DFT results

At the revPBE level, a two-dimensional structure of ReSSe (remark: doubtful) shows a work function of 4.09 eV.

According to DFT (PBE), a two-dimensional structure of MoReS<sub>4</sub> (biaxially strained in plane by +1.6%) has a work function of 4.41 eV.